Q: What does r2SCAN+rVV10 give for a 2-atom Fe cluster on TiN(111), with a full layer of NH in the places of the next N (remark: an idealized termination; this method missed its lab check; reactions weren't searched for, so a lower one may exist)?
A: The energy of a form that breaks surface bonds, relative to the lowest intact form is -1.34 eV.

Q: What does r2SCAN+rVV10 give for a cluster of 4 Co atoms on adsorbate-free Si(100) in the p(2×2) buckled-dimer reconstruction (remark: this method missed its lab check; reactions weren't searched for, so a lower one may exist)?
A: The energy of a form that breaks surface bonds, relative to the lowest intact form is -0.13 eV.

Q: What does r2SCAN+rVV10 give for a 4-atom Ta cluster on Pt(111) (remark: this method missed its lab check; reactions weren't searched for, so a lower one may exist)?
A: The energy of a form that breaks surface bonds, relative to the lowest intact form is -3.57 eV.